Computed values

compound, system, theory, remark, result
"As dangling bond (backed by one As, one Ga and one In) with added O near the interface of Al2O3 on As-terminated In0.5Ga0.5As(001)", "top interface Al2O3/In0.5Ga0.5As(001) with As termination, no. 1, 0.9 Å on the In0.5Ga0.5As side", DFT (r2SCAN), one site in one model; one charge is only metastable; a lower structure may be missing; the passivant also bonds to other atoms; the same calculation in HSE06 missed its lab check, Fermi level position above the In0.5Ga0.5As VBM where the stable charge state changes between +1 and 0 -0.31 eV; Fermi level position above the In0.5Ga0.5As VBM where the stable charge state changes between +1 and -1 -0.73 eV; Fermi level position above the In0.5Ga0.5As VBM where the stable charge state changes between 0 and -1 -1.16 eV
V_Ga near the interface of pseudomorphic In0.5Ga0.5As on InP(001), "5.2 Å from the interface 1 plane, in In0.5Ga0.5As, coordinated to 4 As", HISS, one site in one model; a metastable level in HSE06; the defect moves or rebonds away from this site; the same calculation in HSE06 missed its lab check, Fermi level position above the In0.5Ga0.5As VBM where the stable charge state changes between +3 and +2 0.39 eV